Calculated properties

- triclinic Zr3Hf3CN3 (P1), point defect V_Hf^× (site 3 of 3), 30-atom host supercell, chemical potentials taken from the elemental phases: optB88-vdW (remark: doubtful: it includes the strain energy of another functional's geometry) energy of formation 3.03 eV
- rhombohedral Pt5W (R32), point defect V_Pt^× (next to 10 Pt and 2 W), 24-atom cell, W-rich growth conditions: SOGGA energy of formation 1.33 eV
- rhombohedral Sn2Mo3V3 (R32), point defect Mo_Sn^×, 32-atom host supercell, chemical potentials taken from the elemental phases: PET-OMat-S (machine-learned potential) energy of formation 0.51 eV
- HfTiGe (P4/nmm), neutral Hf vacancy, 24-atom cell, from the pure elements: DFT (PBEsol) energy of formation 4.09 eV